compound  symmetry  method  result
Y6C2OSe3  C2/m, no. 12  r²SCAN  shortest Y–C bond length 2.42 Å; shortest Y–O bond length 2.56 Å; shortest Y–Se bond length 2.87 Å
MgPaI6  C2/m, no. 12  r2SCAN+rVV10  shortest Mg–I bond length 2.91 Å; shortest Pa–I bond length 2.99 Å
Sr3CaMnTi3O12  Pma2, no. 28  r2SCAN+U  shortest Mn–O bond length 1.90 Å; shortest Ti–O bond length 1.93 Å; shortest Ca–O bond length 2.47 Å; shortest Sr–O bond length 2.56 Å
CsNiPO4·6H2O  F-43m, no. 216  r2SCAN+U  shortest H–O bond length 0.99 Å; shortest P–O bond length 1.55 Å; shortest Ni–O bond length 2.05 Å; shortest Cs–O bond length 3.56 Å
Y4RhSnGe4  C2/m, no. 12  r²SCAN  shortest Rh–Ge bond length 2.46 Å; NN Ge–Ge separation 2.63 Å; shortest Sn–Ge bond length 2.87 Å; shortest Y–Ge bond length 2.92 Å
CaPd2P2  P4/mmm, no. 123  r²SCAN  NN P–P separation 2.20 Å; shortest Pd–P bond length 2.49 Å; shortest Ca–P bond length 3.10 Å
C16H18Cl2N2O10Pd  P-1, no. 2  r2SCAN+rVV10  shortest H–O bond length 0.98 Å; shortest H–C bond length 1.08 Å; shortest C–O bond length 1.21 Å; shortest N–C bond length 1.34 Å; NN C–C separation 1.39 Å; shortest N–Pd bond length 2.01 Å
YAgTeS  P2_1, no. 4  r2SCAN+rVV10  shortest Ag–S bond length 2.65 Å; shortest Y–S bond length 2.73 Å; shortest Ag–Te bond length 2.78 Å
Ca(SeH)I  P6_3mc, no. 186  r2SCAN+rVV10  shortest H–Se bond length 1.46 Å; shortest Ca–Se bond length 2.90 Å; shortest Ca–I bond length 3.21 Å
Nb3Sb(PO4)6  Pc, no. 7  r²SCAN  shortest P–O bond length 1.49 Å; shortest Nb–O bond length 1.93 Å; shortest Sb–O bond length 2.12 Å
NaUI4  C2/m, no. 12  r2SCAN+rVV10  shortest U–I bond length 3.09 Å; shortest Na–I bond length 3.17 Å
Ba2MgPd2  C2/m, no. 12  r²SCAN  shortest Mg–Pd bond length 2.76 Å; NN Pd–Pd separation 2.85 Å; shortest Ba–Pd bond length 3.18 Å
CsPaV2O7  P4/mmm, no. 123  r²SCAN  shortest V–O bond length 1.64 Å; shortest Pa–O bond length 2.44 Å; shortest Cs–O bond length 3.13 Å
CrMn6Ge6  P6/mmm  r²SCAN  shortest Mn–Ge bond length 2.51 Å; shortest Cr–Ge bond length 2.67 Å
SrCu5P2  Immm, no. 71  r²SCAN  shortest Cu–P bond length 2.25 Å; shortest Sr–P bond length 3.03 Å
LaRu3Si7  R-3c, no. 167  r²SCAN  shortest Ru–Si bond length 2.44 Å; shortest La–Ru bond length 3.07 Å
C8H16F4O2Te  P-1, no. 2  r2SCAN+rVV10  shortest C–H bond length 1.09 Å; shortest C–O bond length 1.44 Å; shortest Te–F bond length 1.88 Å
Tl3LaSc2Te6  C2/m  r2SCAN+rVV10  shortest Sc–Te bond length 2.95 Å; shortest La–Te bond length 3.17 Å; shortest Tl–Te bond length 3.33 Å
Nb6RhGa  Pm-3, no. 200  r²SCAN  NN Nb–Nb separation 2.53 Å; shortest Nb–Rh bond length 2.87 Å; shortest Nb–Ga bond length 2.89 Å
rubidium calcium chloride  I4/mcm, no. 140  r2SCAN+rVV10  shortest Ca–Cl bond length 2.69 Å; shortest Rb–Cl bond length 3.34 Å
Fe2N  P-1  r²SCAN  shortest Fe–N bond length 1.85 Å
SrCa3  Imm2, no. 44  r²SCAN  NN Ca–Ca separation 3.99 Å; shortest Sr–Ca bond length 4.02 Å
CsEuHgTe3  Cmcm  r2SCAN+rVV10  shortest Hg–Te bond length 2.80 Å; shortest Eu–Te bond length 3.18 Å; shortest Cs–Te bond length 3.81 Å
Tl3AsPo3  R3m  r2SCAN+rVV10  shortest As–Po bond length 2.72 Å; shortest Tl–Po bond length 3.43 Å
MgAg4Zn2Ga2  C2/m, no. 12  r²SCAN  NN Zn–Zn separation 2.67 Å; NN Ga–Ga separation 2.68 Å; shortest Ag–Zn bond length 2.77 Å; shortest Mg–Ag bond length 2.83 Å
BaPd6Sn4  P-6m2, no. 187  r²SCAN  shortest Pd–Sn bond length 2.69 Å; shortest Ba–Sn bond length 3.42 Å
SrIr2In2  I4/mmm, no. 139  r²SCAN  NN Ir–Ir separation 2.42 Å; shortest Ir–In bond length 2.74 Å; shortest Sr–Ir bond length 3.41 Å
CoPd2Cu  P4/mmm, no. 123  r²SCAN  shortest Co–Pd bond length 2.62 Å; shortest Pd–Cu bond length 2.64 Å
Lu3Pd2Ga9  Immm, no. 71  r²SCAN  NN Ga–Ga separation 2.47 Å; shortest Pd–Ga bond length 2.57 Å; shortest Lu–Pd bond length 3.00 Å; shortest Lu–Ga bond length 3.03 Å
Ni3Rh13  Amm2  r²SCAN  shortest Ni–Rh bond length 2.62 Å; NN Ni–Ni separation 2.63 Å; NN Rh–Rh separation 2.64 Å
SnReO4Cl  Pmn2_1, no. 31  r2SCAN+rVV10  shortest Re–O bond length 1.71 Å; shortest Sn–O bond length 2.25 Å; shortest Sn–Cl bond length 2.59 Å
Ba2InSnTe5  Cmc2_1, no. 36  r2SCAN+rVV10  shortest In–Te bond length 2.76 Å; shortest Sn–Te bond length 2.86 Å; shortest Ba–Te bond length 3.48 Å